Simulation summary

In experiments on SnBr2 (Pnma), the formation enthalpy is -61 kcal/mol. Within r²SCAN+rVV10, SnBr2 (Pnna) is found to have a formation energy of -0.75 eV per atom.
tetragonal Zr₃Sn (I4/mmm) was studied in DFT-r2SCAN, where its formation energy equals -0.39 eV per atom.
trigonal LiSrH₂F (P3̄m1) was studied in r²SCAN, harmonic, where its lowest optical phonon at Γ (negative if imaginary) by r2SCAN equals 67 cm⁻¹, its highest phonon at Γ without the LO shift by r2SCAN equals 1248 cm⁻¹, its lowest phonon among the waves that double the cell (negative if imaginary) by r2SCAN equals -40 cm⁻¹, its most imaginary phonon (negative, or 0 if there is none) by r2SCAN equals -40 cm⁻¹ and its top of the phonon spectrum by r2SCAN equals 1248 cm⁻¹.
tetragonal lithium calcium germanate (I4̄2m) was studied in DFT-r2SCAN, where its electronic permittivity equals 3.12, its lowest optical vibration equals 185 cm⁻¹, its highest vibration at Γ, with the longitudinal shift equals 819 cm⁻¹ and its polar coupling factor 1/ε∞ − 1/ε0 equals 0.215.
orthorhombic Cs₆Tl₄Ca₅Cl₂₀ (Imm2) was studied in at 0 K, r²SCAN+rVV10, where its largest clamped Pockels coefficient r equals 7.16 pm/V, its largest clamped n³r equals 35.5 pm/V and its clamped n³r over the permittivity along the field in the best direction equals 3.66 pm/V.
tetragonal ThIr₂Ge₂ (P4/nmm) was studied in DFT-PBEsol, where its logarithmic mean energy of the phonons that couple, with spin-orbit coupling equals 11.3 meV, its London penetration depth without defects, with spin-orbit coupling equals 81 nm, its coherence length without defects, with spin-orbit coupling equals 235 nm, its spread of the superconducting gap over the Fermi surface, with spin-orbit coupling equals 32 % and its product of λ and the phonons' mean square energy, with spin-orbit coupling equals 112 meV².
Within the Wannier-Mott model (on r²SCAN's masses and permittivity), rhombohedral Na₂Li₂CaP₂ (R3̄m) is found to have a binding energy of the exciton by the Wannier-Mott model of 0.049 eV and a radius of the exciton by the Wannier-Mott model of 22.4 Å.
orthorhombic LiCaAs (Pnma) was studied in DFT-r2SCAN, where its magnetic moment equals 0.00 μB per atom.
hexagonal Zr₂CuP₂ (P6₃/mmc) was studied in DFT-PBEsol, where its theoretical band gap equals 0.00 eV.
rhombohedral SrSn₂As₂ (R3̄m) was studied in DFT-r2SCAN, where its highest vibration at Γ, without the longitudinal shift equals 194 cm⁻¹, its lowest optical vibration equals 60 cm⁻¹ and its frequency of Sr in step with its own copies equals 103 cm⁻¹.
Within r²SCAN+rVV10, for the best-conducting or the mean polarisation, hexagonal Y₂PbC (P6₃/mmc) is found to have an energy of the lowest plasmon for the best-conducting or the mean polarisation of 13.16 eV.
monoclinic niobium oxide dichloride (C2) was studied in DFT-HSE06, where its theoretical band gap equals 1.81 eV.
Rb2Te9 (C2) was studied in DFT-HSE06, where its theoretical band gap equals 0.70 eV.
Within r²SCAN, for the best-conducting or the mean polarisation, tetragonal SrTl₂Pb (P4/mmm) is found to have an energy of the lowest plasmon for the best-conducting or the mean polarisation of 10.62 eV.
trigonal DyCu₂S₂I (P3̄m1) was studied in DFT-r2SCAN, where its density equals 5.58 g/cm³.
rhombohedral Sr₂Cu₂Ga (R3̄m) was studied in linear response in PBEsol, where its electron-phonon coupling λ equals 0.33.
Nb3Se2 (I4/mmm) was studied in optB86b-vdW, where its formation energy equals -0.62 eV per atom.
Within r²SCAN+rVV10, cubic Sc₃CuN (Pm3̄m) is found to have a density of 4.27 g/cm³, an energy above competing phases of 79 meV/atom, a cohesive energy of 5.26 eV/atom and a states at Fermi level of 0.68 per eV per atom.
Within DFT-r2SCAN, AgTaOCl4 (C2/m) is found to have an electronic permittivity of 4.21.
Zr5AlSn3 (P63/mcm) was studied in DFT-r2SCAN, where its magnetic moment equals 0.00 μB per atom.
hexagonal CaCu₂Si (P6₃/mmc) was studied in DFT-r2SCAN, where its formation energy equals -0.34 eV per atom.
trigonal TlPbSnTe₃ (P3m1) was studied in r²SCAN+rVV10, where its volume equals 32.9 Å³ per atom.
orthorhombic SiOS (Cmc2₁) was studied in r²SCAN+rVV10, where its lowest optical vibration at Γ equals 128 cm⁻¹ and its highest vibration at Γ, with the longitudinal shift equals 1177 cm⁻¹.
hexagonal Tc₂Os (P6₃/mmc) was studied in DFT-r2SCAN, where its volume equals 14.1 Å³ per atom.
Zr3Ga2 (P4/mbm) was studied in DFT-r2SCAN, where its largest atomic moment equals 0.57 μB, its magnetisation equals 0.00 T, its size of the spin polarisation at Fermi level equals 0.0 % and its lead of parallel spins over the best other order equals -34 meV per magnetic atom.
tetragonal chromium sulfide chloride (I4₁md) was studied in r²SCAN+rVV10, where its volume equals 19.9 Å³ per atom.
KIBr2 (P4/mmm) was studied in DFT-HSE06, where its theoretical band gap equals 1.68 eV.
TcO3F (P21/c) was studied in r²SCAN+rVV10, where its density equals 3.56 g/cm³, its energy above competing phases equals 21 meV/atom and its cohesive energy equals 4.81 eV/atom.
rhombohedral ordered Mg₁.₅Cd₁.₅Ag₆Al (R3̄m) was studied in DFT-r2SCAN, where its share of sunlight that a flat surface absorbs equals 20 %, its plasmonic quality −ε1/ε2 at 633 nm equals 1.35, its reflectance at 633 nm equals 69 %, its transmittance of daylight through a film 10 nm thick equals 38 %, its contrast of the reflectance between polarisations at 633 nm equals 12 points and its ratio of the second-greatest to the greatest of the three principal plasma energies equals 1.
tetragonal CaRhBN (P4/nmm) was studied in DFT-r2SCAN, where its magnetic moment equals 0.00 μB per atom.
Within Boltzmann equation in PET-MAD, on a structure that the potential relaxed and DFT didn't, monoclinic Ga₂GeAs₂ (Cm) (temperature: 300, grain: 50) is found to have a share of the lattice thermal conductivity that is tunnelling between modes at 300 K by the Boltzmann equation in a learned potential of 1 %, a share of the heat-carrying phonons' scattering that is by four-phonon collisions at 300 K by the Boltzmann equation in a learned potential of 10 %, a free path beyond which half of the heat is carried at 300 K by the Boltzmann equation in a learned potential of 180.0 nm and a mean lattice thermal conductivity in grains of 50 nm at 300 K by the Boltzmann equation in a learned potential of 8.86 W/(m K).
trigonal Nd₂UO₆ (P3̄m1) was studied in DFT-HSE06 (remark: 4f levels left out), where its theoretical band gap equals 3.25 eV.